{"formula": "bare (-111) surface of monoclinic HfO2", "case": "S atom (in ClOS; bonded to O and Cl, and to O of the surface) of reacted SOCl2 (split into ClOS (on Hf and O) and Cl (on Hf)), adsorbed at an areal density of 0.76/nm²", "xc": "PBEsol ΔSCF on r2SCAN+rVV10 geometries", "remark": "its lab check passed, but had no case like this; other products may be lower; less sure, as electrons probably drifted into a level that the hole pulls down", "S 2p3/2 core ionization energy (relative to the vacuum level of the surface with no adsorbate, calibrated using one experimental peak) [eV]": 172.32}